First-principles data

compound & space group & system & functional & remark & MFP at the 50% point of the phonon thermal conductivity accumulation function [nm] \\
\hline
indium gallium zinc oxide & #160 & Ge substituting for Zn, ordered host, 1×10²⁰ defects per cm³ in charge state +2, at 300 K, within the RTA, excluding free-carrier scattering & r²SCAN + T-matrix and Boltzmann transport & this method missed its lab check on dopants that give free carriers; the defect's scattering is probably a little low; the real, disordered material conducts heat much less well & 200 \\